DFT results

DFT (r2SCAN) run on FeSb2O6 (P42/mnm) finished: ΔHf = -1.55 eV per atom
DFT (r2SCAN) run on cubic NiP2 (Pa-3) finished: ΔHf = -0.42 eV per atom; vs observed: NiP2 (C2/c): formation enthalpy -30.9 kcal/mol (298 K)
DFT (r2SCAN) run on K2(ClO4)Cl (P4/nmm) finished: ΔHf = -1.03 eV per atom
DFT (r2SCAN) run on Ca3PtN (Pnma) finished: ΔHf = -0.90 eV per atom
DFT (r2SCAN) run on Hf23TiN12 (Pmm2) finished: ΔHf = -1.35 eV per atom
r²SCAN+rVV10 run on BaNd2Sc2O7 (P42/mnm) finished: ΔHf = -3.73 eV per atom
r²SCAN+rVV10 run on ThB4 (P4/mbm) finished: ΔHf = -0.66 eV per atom; vs observed: formation enthalpy -217.6 kJ/mol, or -0.4511 eV/atom (tetragonal, 298 K)
DFT (r2SCAN) run on Mg3TaIr4 (P4/mmm) finished: ΔHf = -0.62 eV per atom
DFT (r2SCAN) run on Ta5C4 (I4/m), ISPIN = 1 finished: ΔHf = -0.69 eV per atom
hybrid DFT (HSE06) run on CaMo2O4 (I-4m2) finished: ΔHf = -2.06 eV per atom
r²SCAN+rVV10 run on SrPtSi2 (Cmcm) finished: ΔHf = -0.83 eV per atom
r²SCAN+rVV10 run on Ba2Ga3Ge (Fmmm) finished: ΔHf = -0.65 eV per atom
r²SCAN+rVV10 run on Pb4Se3S (P4/mmm) finished: ΔHf = -0.66 eV per atom
DFT (r2SCAN) run on CsGeTaS5 (P-1) finished: ΔHf = -1.03 eV per atom
DFT (r2SCAN) run on UFeIr2 (P4/mmm) finished: ΔHf = -0.50 eV per atom
vdW-DF3-opt2 run on NdB (Cmcm) finished: ΔHf = -0.34 eV per atom